Computed values

As2BaO8Zn2 [P21/c]
functional: DFT (r2SCAN)
mass density: 4.36 g/cm^3
formation energy with respect to competing phases: -26 meV atom⁻¹
cohesive energy (E_coh): 4.46 eV atom⁻¹

Ag16CGe7O24 [P1], without spin polarization
functional: hybrid DFT (HSE06)
formation energy: -0.85 eV atom⁻¹